## InN (space group P63mc), slip by 1/3[1-100] on (0001), in the glide set, under 3% compressive strain along the plane's normal, counting the work against that constant stress
LDA on r2SCAN geometries results
remark: not checked against measurements
unstable SFE with out-of-plane relaxation only: 1685 mJ/m²
generalized stacking fault energy (GSFE) at the end of the slip path, relaxed only normal to the fault plane: 97.5 mJ/m²

## cadmium sulphide (space group F-43m), 1/2[1-10](110) slip
PBEsol on r2SCAN geometries results
remark: not checked against measurements
γ_usf, relaxed parallel as well as perpendicular to the slip plane: 620 mJ/m²

## copper (space group Fm-3m), 1/6[11-2](111) slip, ε∥ = +2% (biaxial, in-plane, tension positive)
RPBE on r2SCAN geometries results
remark: not checked against measurements
unstable SFE with out-of-plane relaxation only: 168 mJ/m²
generalized stacking fault energy (GSFE) at the end of the slip path, relaxed only normal to the fault plane: 44.7 mJ/m²

## ZnS (space group F-43m), slip by 1/2[1-10] on (111), in the glide set
PBEsol on r2SCAN geometries results
remark: not checked against measurements
γ_usf, relaxed parallel as well as perpendicular to the slip plane: 805 mJ/m²

## gallium(III) nitride (space group F-43m), 1/2[1-10](111) slip, slip between the widely spaced atomic planes (shuffle)
PBEsol on r2SCAN geometries results
remark: not checked against measurements
unstable SFE with out-of-plane relaxation only: 2346 mJ/m²

## NiGa (space group Pm-3m), 1/2[1-11](110) slip
DFT (r2SCAN) results
remark: not checked against measurements; the energy rises all the way to the end
unstable SFE with out-of-plane relaxation only: 554 mJ/m²
fractional slip displacement at the energy maximum, relaxed only along the plane normal: 1

## molybdenum disilicide (space group I4/mmm), 1/2[1-11](110) slip, interplanar spacing at the slip plane 2.33 Å, 3% tensile strain normal to the slip plane, work against the constant normal stress included
DFT (r2SCAN) results
remark: not checked against measurements
unstable SFE with out-of-plane relaxation only: 2151 mJ/m²
fractional slip displacement at the energy maximum, relaxed only along the plane normal: 0.27
ideal shear strength (atoms relaxed only normal to the slip plane): 26.99 GPa

## boron arsenide (space group F-43m), 1/6[11-2](111) slip, glide set, 3% normal extension of the slip plane, enthalpy-type fault energy at the fixed normal stress this strain produces
HSE06 on r2SCAN geometries results
remark: not checked against measurements
unstable SFE with out-of-plane relaxation only: 2442 mJ/m²
generalized stacking fault energy (GSFE) at the end of the slip path, relaxed only normal to the fault plane: 13.6 mJ/m²

## boron nitride (space group P6_3mc), 1/3[-1-123](11-22) slip, interlayer distance across the slip plane: 0.82 Å
LDA on r2SCAN geometries results
remark: not checked against measurements
unstable SFE with out-of-plane relaxation only: 7395 mJ/m²

## ruthenium metal (space group Fm-3m), 1/2[1-10](111) slip
LDA on r2SCAN geometries results
remark: not checked against measurements; the true top may lie between two points
γ_usf, relaxed parallel as well as perpendicular to the slip plane: 607 mJ/m²

## gallium antimonide (space group F-43m), 1/2[1-10](111) slip, shuffle plane, 2% in-plane biaxial compression
HSE06 on r2SCAN geometries results
remark: not checked against measurements; the cell has little or no gap
γ_usf, relaxed parallel as well as perpendicular to the slip plane: 984 mJ/m²

## lead(II) telluride (space group Fm-3m), 1/2[1-10](110) slip
HSE06 on r2SCAN geometries results
remark: not checked against measurements; the crystal is soft or unstable, so it depends on the cell's height
unstable SFE with out-of-plane relaxation only: 292 mJ/m²

## aluminum (space group Fm-3m), 1/2[1-10](111) slip
LDA on r2SCAN geometries results
remark: not checked against measurements
γ_usf, relaxed parallel as well as perpendicular to the slip plane: 171 mJ/m²

## CuPd (space group Pm-3m), glide by [001] on the (110) slip plane
LDA on r2SCAN geometries results
remark: not checked against measurements
unstable SFE with out-of-plane relaxation only: 1116 mJ/m²

## germania (space group P4_2/mnm), glide by [100] on the (001) slip plane, interlayer distance across the slip plane: 1.44 Å
LDA on r2SCAN geometries results
remark: not checked against measurements; the crystal came apart on this path, so it's no barrier to slip
γ_usf, relaxed parallel as well as perpendicular to the slip plane: 5042 mJ/m²

## ruthenium aluminide (space group Pm-3m), 1/2[1-11](110) slip
LDA on r2SCAN geometries results
remark: not checked against measurements
unstable SFE with out-of-plane relaxation only: 1151 mJ/m²
generalized stacking fault energy (GSFE) at the end of the slip path, relaxed only normal to the fault plane: 724 mJ/m²

## gallium(III) arsenide (space group F-43m), 1/2[1-10](111) slip, shuffle set, n = 2×10²⁰ cm⁻³
HSE06 on r2SCAN geometries results
remark: not checked against measurements
γ_usf, relaxed parallel as well as perpendicular to the slip plane: 1177 mJ/m²

## germanium (space group Fd-3m), 1/2[1-10](111) slip, shuffle set, normal strain of +3% (positive = tensile), energies as enthalpies at that constant normal stress
DFT (r2SCAN) results
remark: not checked against measurements
unstable SFE with out-of-plane relaxation only: 1404 mJ/m²
fractional slip displacement at the energy maximum, relaxed only along the plane normal: 0.5
ideal shear strength (atoms relaxed only normal to the slip plane): 11.82 GPa

## scandium (space group P6_3/mmc), 1/3[-12-10](10-10) slip
RPBE on r2SCAN geometries results
remark: not checked against measurements
unstable SFE with out-of-plane relaxation only: 224 mJ/m²

## PtSi (space group Pnma), slip by [010] on (001), between atomic planes 0.98 Å apart, axes b < a < c
DFT (r2SCAN) results
remark: not checked against measurements
unstable SFE with out-of-plane relaxation only: 1606 mJ/m²
fractional slip displacement at the energy maximum, relaxed only along the plane normal: 0.5
ideal shear strength (atoms relaxed only normal to the slip plane): 17.29 GPa

## ruthenium monosilicide (space group Pm-3m), glide by [001] on the (110) slip plane
RPBE on r2SCAN geometries results
remark: not checked against measurements
unstable SFE with out-of-plane relaxation only: 1154 mJ/m²

## InSb (space group F-43m), slip by 1/6[11-2] on (111), in the glide set, under 3% tensile strain along the plane's normal, counting the work against that constant stress
PBEsol on r2SCAN geometries results
remark: not checked against measurements
unstable SFE with out-of-plane relaxation only: 783 mJ/m²
generalized stacking fault energy (GSFE) at the end of the slip path, relaxed only normal to the fault plane: 32.6 mJ/m²

## IrAl (space group Pm-3m), glide by [001] on the (110) slip plane, 3% compressive strain normal to the plane, including the work done against the constant normal stress
LDA on r2SCAN geometries results
remark: not checked against measurements; the true top may lie between two points
γ_usf, relaxed parallel as well as perpendicular to the slip plane: 1116 mJ/m²

## palladium (space group Fm-3m), 1/2[1-10](111) slip
LDA on r2SCAN geometries results
remark: not checked against measurements
unstable SFE with out-of-plane relaxation only: 603 mJ/m²